Formula; Space group; Case; Theory; Remark; Result
diamond cubic elemental silicon; Fd-3m, no. 227; complex formed by oxygen in an interstitial position and a substitutional sulfur dopant (O_i–S_Si), charge +1, spin 1/2, about C1 symmetry, nucleus: Si with 4 Si at 2.35 to 2.36 Å, 5.78 Å from the atom with the most spin; r2SCAN on HSE06 geometries; -; net spin on the atom (in its Voronoi cell) 0.019 electrons
EtSH adsorbed on a free monolayer of WSe2; -; non-dissociative adsorption, θ = 0.66 nm⁻²; r2SCAN+rVV10; -; shortest nonbonded distance from adsorbate H to surface Se 2.95 Å
Ta2Si (ditantalum silicide); I4/mcm, no. 140; tantalum monovacancy (V_Ta); PBEsol + transition-state theory with r2SCAN vibrations; the same calculation in r2SCAN missed its lab check on diffusion in compounds; log10 of the defect's own diffusion coefficient in cm²/s at 300 °C (along c) -28.2
polar orthorhombic (Pca21) ZrO2 with N on 6.25% of the anion sites and compensating vacancies on 3.12% of the O sites; -; zero external stress, Zr32O58N4 periodic cell, one domain, index 1 for the long axis and 3 for the polar axis, pointing along P relative to fluorite; HSE06; "not checked against measurements; the polar phase is strongly distorted; a more distorted form of the stress-free polar phase is lower"; "elastic constant C11 347 GPa; elastic constant C22 428 GPa; elastic constant C33 422 GPa; elastic constant C23 139 GPa; elastic constant C13 102 GPa; elastic constant C12 133 GPa"
solid In(C5H10NOS)3 (C5H10NOS has SMILES CCN(CC)C(=O)[S-]); -; crystalline molecular solid, P-1 symmetry, primitive-cell Z = 2; PBE0-D4//rev-vdW-DF2; the same calculation in rev-vdW-DF2 missed its lab check on differences between like compounds; "static sublimation energy (no vibrations) 169.4 kJ/mol; sublimation enthalpy at 298 K 165.0 kJ/mol; D4 dispersion part of the static sublimation energy 169.5 kJ/mol"
3C-carborundum; -; silicon-on-carbon antisite (Si_C), lowest formation energy configuration for each q; HSE06; not checked against measurements; "transition level above the valence band top at a hydrostatic volume change of -1.5% (+1/0) 0.377 eV; transition level above the valence band top at a hydrostatic volume change of +1.5% (+1/0) 0.335 eV; transition level above the valence band top at -2% biaxial strain in the (001) plane in the most favourable orientation (+1/0) 0.396 eV; transition level above the valence band top at +2% biaxial strain in the (001) plane in the most favourable orientation (+1/0) 0.228 eV; transition level above the valence band top at -1% strain under uniaxial stress along [110] in the most favourable orientation (+1/0) 0.358 eV; transition level above the valence band top at +1% strain under uniaxial stress along [110] in the most favourable orientation (+1/0) 0.332 eV"
polar AbA BcB configuration of parallel bilayer MoSe2; -; biaxially strained by +2%, stacking written from the bottom layer up, anion sites capitalized; r2SCAN+rVV10; not checked against measurements; electron transfer from the lower layer to the upper 1.74 ×10¹² cm⁻²
the gas-phase oxidative addition Ir(EtCp) + H2 → IrH2(EtCp); -; -; collision theory for hard spheres 5 Å across; "not checked against measurements; no saddle was found, and the real rate may be far lower; needs a change of spin, so may be far slower; may be far slower at low pressure"; "log10 of an upper bound on the rate constant in cm³ molecule⁻¹ s⁻¹ (100 °C, singlet path, high-pressure limit) -8.8; log10 of an upper bound on the rate constant in cm³ molecule⁻¹ s⁻¹ (200 °C, singlet path, high-pressure limit) -8.8; log10 of an upper bound on the rate constant in cm³ molecule⁻¹ s⁻¹ (300 °C, singlet path, high-pressure limit) -8.7; log10 of an upper bound on the rate constant in cm³ molecule⁻¹ s⁻¹ (400 °C, singlet path, high-pressure limit) -8.7"